DFT results

## VMnB8 (No. 10)
DFT (PBE) results
density: 4.277 g/cm^3
avg. NN distance rNN: 1.805 Å
lattice constant a: 4.740 Å
length of lattice vector b: 2.877 Å
c: 5.477 Å
lattice parameter β (conventional cell): 90.07 °

## Ga3AlSb4 (No. 6)
DFT (PBEsol) results
density: 5.223 g/cm^3
avg. NN distance rNN: 2.650 Å

## Zn3Sb2O8 (No. 14)
DFT (PBEsol) results
density: 5.423 g/cm^3
avg. NN distance rNN: 1.926 Å
lattice constant a: 5.824 Å
length of lattice vector b: 8.739 Å
c: 7.705 Å
lattice parameter β (conventional cell): 117.6 °

## AlIn2GaO6 (No. 146)
DFT-LDA results
density: 6.621 g/cm^3
avg. NN distance rNN: 1.947 Å
lattice constant a: 5.134 Å
c: 13.92 Å
average distance from the Al site to its 6 nearest neighbors: 1.922 Å

## NaCl-type NaI
DFT (PBEsol) results
density: 3.787 g/cm^3
avg. NN distance rNN: 3.203 Å
lattice constant a: 6.406 Å
average distance from the I site to its 6 nearest neighbors: 3.203 Å
experiment: density = 3.67 g/cm³ (undoped), a = 6.46 Å (300 K)

## SbAs (P2/m)
DFT (PBEsol) results
density: 6.322 g/cm^3
avg. NN distance rNN: 2.636 Å
experiment: SbAs (hexagonal, R-3m): density = 6 g/cm³ (298 K)

## GaAl2P3 (No. 156)
DFT (PBE) results
density: 2.874 g/cm^3
avg. NN distance rNN: 2.382 Å
lattice constant a: 3.893 Å
c: 9.534 Å
average distance from the P site to its 4 nearest neighbors: 2.384 Å

## ZnGeO2 (No. 99)
rev-vdW-DF2 results
density: 4.690 g/cm^3
avg. NN distance rNN: 2.022 Å
lattice constant a: 3.788 Å
c: 4.195 Å
average distance from the Zn site to its 4 nearest neighbors: 1.991 Å

## rhombohedral BiFeO3
DFT (PBE) results
remark: not the ground state
density: 8.361 g/cm^3
avg. NN distance rNN: 2.060 Å
lattice constant a: 5.570 Å
c: 13.88 Å
average distance from the Fe site to its 6 nearest neighbors: 2.023 Å
experiment: density = 8.33 g/cm³ (rhombohedral R3c, powder, X-ray density, XRD Rietveld), a = 5.578, c = 13.868 Å (rhombohedrally distorted perovskite, hexagonal setting)

## NaLaSn2O6 (Amm2)
DFT (PBEsol) results
density: 6.220 g/cm^3
avg. NN distance rNN: 2.139 Å
lattice constant a: 8.166 Å
length of lattice vector b: 5.683 Å
c: 5.698 Å
average distance from the Sn site to its 6 nearest neighbors: 2.038 Å

## ReFe9 (No. 187)
DFT-LDA results
density: 11.23 g/cm^3
avg. NN distance rNN: 2.366 Å
lattice constant a: 2.475 Å
c: 19.20 Å
average distance from the Fe site to its 12 nearest neighbors: 2.426 Å

## Hf2CN (No. 166)
DFT (PBEsol) results
density: 13.48 g/cm^3
avg. NN distance rNN: 2.254 Å
lattice constant a: 3.222 Å
c: 31.48 Å
average distance from the Hf site to its 6 nearest neighbors: 2.277 Å